Computed values

crystal; case; functional; remark; initial-state O 1s core-level binding energy shift relative to the O average in the defect-free film [eV]; O 1s binding energy shift without final-state effects, relative to the same atom in the absence of the defect [eV]
low-density a-InGaZnO4 (ρ = 5.53 g/cm³); "O atom (bonded to 1 In and 3 Zn; 3.94 Å from the defect) at an O vacancy holding one H (charge +1; as H on metal; the missing O was bonded to 1 Ga and 2 Zn; nearest metals Zn at 2.1 Å, Ga at 2.2 Å, Zn at 2.5 Å, Zn at 3.3 Å and Ga at 3.8 Å)"; r2SCAN; "not checked against measurements; a learned potential made the glass; includes a lasting rearrangement of the glass; without the cell's charged background, about 0.2 eV higher per unit of positive charge; with the core hole its sign may differ"; -0.03; -0.03